Formula	Space group	Case	Theory	Result
ordered RhAs0.5Sb0.5	P21/c	-	DFT-PBEsol	density of states within about 0.4 eV of the Fermi level 0.471 states/eV per atom; shear modulus (Hill average) 60.57 GPa; Young's modulus (Hill average) 161.5 GPa; Poisson's ratio (Hill average) 0.333; longitudinal speed of sound in a polycrystal 4.927 km/s; transverse speed of sound in a polycrystal 2.466 km/s
V3TiO8	P1	Fe at the vanadium position (Fe_{V}) (site 1 of 3), 1/9 substitution	DFT (LDA)	density of states within about 0.4 eV of the Fermi level 0.496 states/eV per atom; spin polarisation near the Fermi level 36.21 %; net spin moment of the cell 10.65 μB; largest spin moment on one atom 3.592 μB
Y2CoIn8	Cmmm	-	DFT-HSE06	density of states within about 0.4 eV of the Fermi level 0.332 states/eV per atom
InCu3Ag2	P3m1	neutral Cu-site vacancy (V_{Cu}) (site 1 of 6), 48-atom simulation cell	r2SCAN+D3(BJ)	density of states within about 0.4 eV of the Fermi level 0.300 states/eV per atom